Computed values

Within r2SCAN shifted to the HSE06 gap, Li8PbO6 (octalithium plumbate) in #148 is found to have a refractive index for 589 nm light polarised normal to the c axis of 1.85 and an index of refraction along c at a wavelength of 589 nm of 1.89.
Rb2Ga3 in #139 was studied in r²SCAN, where its per-atom electron population of the occupied Rb(4p) states equals 6.0, its band center ε_4p − E_VBM of occupied Rb states equals -13.16 eV, its per-atom electron population of the occupied Ga(4s) states equals 1.2, its band center ε_4s − E_VBM of occupied Ga states equals -5.95 eV, its per-atom electron population of the occupied Ga(4p) states equals 2.3 and its band center ε_4p − E_VBM of occupied Ga states equals -2.64 eV.
Y2AgSi3 in Imm2 was studied in r²SCAN, where its Y-4d N(EF) per eV per Y atom equals 0.51, its Ag-4d N(EF) per eV per Ag atom equals 0.045 and its Si-3p N(EF) per eV per Si atom equals 0.15.
Within r²SCAN, Co2NiIrAl4 in #166 is found to have a Co-3d N(EF) per eV per Co atom of 0.25, a Ni-3d N(EF) per eV per Ni atom of 0.21, an Ir-5d N(EF) per eV per Ir atom of 0.18 and an Al-3p N(EF) per eV per Al atom of 0.12.
SrY4Al5 in #123 was studied in r²SCAN, where its average Bader volume per Sr atom equals 20.7 Å³, its average Bader volume per Y atom equals 17.8 Å³ and its average Bader volume per Al atom equals 30.9 Å³.
Cs4MnS4 in #137 was studied in r2SCAN+rVV10, where its μ_0M_s equals 0.11 T.
Within r²SCAN, Pd5Ga2 in Pnma is found to have an imaginary part of the interband dielectric function at 0.5 eV of 70, an imaginary part of the interband dielectric function at 0.75 eV of 71, an imaginary part of the interband dielectric function at 1 eV of 48, an imaginary part of the interband dielectric function at 1.25 eV of 36, an imaginary part of the interband dielectric function at 1.5 eV of 35 and an imaginary part of the interband dielectric function at 2 eV of 22.
Within r2SCAN+rVV10, In4GeSb2Po in #121 is found to have an EFG Vzz (Po) of -7.96 ×10²¹ V/m² and a quadrupole asymmetry parameter for polonium of 0.00.